transition-state theory on optB88-vdW//r2SCAN+rVV10 (no better than guessing on published processes) gives the initial uptake of bis(ethylcyclopentadienyl)ruthenium after the inhibitor aniline (100 Pa; a layer with a one-molecule gap in each cell wherever it stays) on bare Ru(0001) versus 4H-SiC(0001), with one OH on each top Si atom (precursor partial pressure 10 Pa) (remark: r2SCAN+rVV10 missed its lab check on sticking probabilities; first steps on ideal surfaces, not a film's selectivity; this approach missed its lab check on selectivity; uptake on Ru(0001) may be too high; uptake on hydroxylated SiC may be too high) a log₁₀(r(Ru(0001))/r(hydroxylated SiC)), T = 150 °C of 26.8, a log₁₀(r(Ru(0001))/r(hydroxylated SiC)), T = 250 °C of 22.9 and a log₁₀(r(Ru(0001))/r(hydroxylated SiC)), T = 350 °C of 20.2.